DFT results

Compound & Case & Theory & Remark & Result \\
\hline
amorphous InGaZnO4 (a-InGaZnO4) & In atom (bonded to 6 O; to 5 O without the defect; 2.71 Å from the defect) at interstitial H (charge +1; as a hydroxyl; nearest metals Zn at 2.4 Å, Zn at 2.5 Å, Zn at 2.6 Å, In at 2.7 Å and Zn at 2.9 Å) & HSE06 on r²SCAN geometries & such values missed their lab check, which had only other elements; a learned potential made the glass; includes a lasting rearrangement of the glass & ¹¹⁵In nuclear quadrupole coupling constant (C_Q) 200 MHz \\
amorphous SiO2 with 4.1 OH/nm² & tricarbonyl(trimethylenemethane)ruthenium adsorbed on a full inhibitor layer of methanesulfonic acid (bound by MeSO3H + OH* → CH3SO3* + H2O; 3.4 per nm²), 1.45 nm² cell & rev-vdW-DF2//r²SCAN+rVV10 & not checked against measurements; one patch of a glass that a learned potential made; the slab has a lower form & adsorption energy for molecular (undissociated) adsorption, negative if favorable -0.54 eV \\